[r²SCAN] cubic BAs, C_As-Hᵢ complex, charge 0, C3v symmetry, local vibrational mode: the 6th highest of 9, mostly of atoms other than the defect's H and C, in a phonon gap: maximum kinetic energy distribution (KED) fraction among the 3 boron atoms 1.70 Å from the defect's carbon = 0.29, fraction of the mode's kinetic energy on a B atom 1.70 Å from the defect's C atom (2nd largest fraction among 3 such atoms) = 0.29, fraction of the mode's kinetic energy on a B atom 1.70 Å from the defect's C atom (3rd largest fraction among 3 such atoms) = 0.29
[transition-state theory on PBEsol] Al/Al(111), single adatom at an A-type step with alternating Al and W edge atoms (remark: the same calculation in r2SCAN+rVV10 missed its lab check on barriers; the adatom is metastable, as it's lower once it enters or rearranges the surface; probably depends on the cell's size; the added element's arrangement is assumed): Γ_edge per path for hops along the step foot at 25 °C = 1.4 s⁻¹, Γ_edge per path for hops along the step foot at 100 °C = 480 s⁻¹, Γ_edge per path for hops along the step foot at 250 °C = 380000 s⁻¹, Γ_edge per path for hops along the step foot at 400 °C = 1.6e+07 s⁻¹